With DD-PBE0 on HSE06 geometries, we obtain for Be on Si's site next to interstitial O in 4H-SiC (P63mc) (4H polytype, charge -1, spin 1/2, on the quasi-cubic site of Si, about Cs symmetry) a total spin population on the Be atoms of 0.01 electrons, a total spin population on the C atoms of 0.83 electrons, a total spin population on the O atoms of 0.09 electrons and a total spin population on the Si atoms of 0.08 electrons.

Calculations on gallium-site manganese neighboring gallium-site beryllium (Mn_{Ga}–Be_{Ga}) in hexagonal GaN (q = +1, S = 1, approx. Cs point group) with DD-PBE0 on HSE06 geometries yield a total spin population on the Be atoms of 0.01 electrons, a total spin population on the Ga atoms of 0.10 electrons, a total spin population on the Mn atoms of 2.06 electrons and a total spin population on the N atoms of -0.16 electrons.